Crystal; Case; Method; Remark; Result
isolated slab with 8 metal-atom layers built from bulk ferroelectric Pca21 ZrO2 in the (110) orientation; polar axis c, with 1 HCl taken up on each face per 37 Å² cell; r²SCAN+rVV10; not checked against measurements; "effective coordination number in cation layer 1 (counted from the surface, mean of both faces) 5.9; effective coordination number in cation layer 2 (counted from the surface, mean of both faces) 6.5; effective coordination number in cation layer 3 (counted from the surface, mean of both faces) 6.8; effective coordination number in cation layer 4 (counted from the surface, mean of both faces) 6.7"
unsupported 16-cation-layer HfO2 (110) slab cleaved from the monoclinic P21/c phase; bare; r²SCAN+rVV10; not checked against measurements; "effective coordination number in cation layer 1 (counted from the surface, mean of both faces) 5.3; effective coordination number in cation layer 2 (counted from the surface, mean of both faces) 6.5; effective coordination number in cation layer 3 (counted from the surface, mean of both faces) 6.7; effective coordination number in cation layer 4 (counted from the surface, mean of both faces) 6.7; effective coordination number in cation layer 5 (counted from the surface, mean of both faces) 6.8; effective coordination number in cation layer 6 (counted from the surface, mean of both faces) 6.8"